DFT results

MnBi2Te4, atomically thin sheet, two layers, turned 180°, Te over Te / HSE03 / electron affinity 3.91 eV
BiSbSTe2, atomically thin sheet, two layers, parallel, Te over Sb / PBE+D3(BJ) (remark: doubtful) / electron affinity 4.30 eV